crystal; symmetry; theory; remark; enthalpy of formation [eV per atom]
TaNbPt; Fmmm; r2SCAN; -; -0.46
Mo3S3Se2Te; #8; r2SCAN; doubtful: it includes the strain energy of another functional's geometry; -0.78